Compound, Space group, Case, Functional, Result
MoSrTlF6, "P-31c, trigonal", -, r2SCAN+U shifted to the HSE06 gap, refractive index for 589 nm light polarised normal to the c axis 1.63; refractive index at 589 nm for light polarized along c 1.60
CrMg14Sb, "P-6m2, hexagonal", recoil-free γ-ray resonance absorption by antimony-121, r²SCAN, Sb isomer shift relative to InSb -0.95 mm/s; quadrupolar coupling constant at the Sb nucleus -2.19 mm/s; Sb-site Vzz 4.99 ×10²¹ V/m²; EFG asymmetry (Sb) 0.11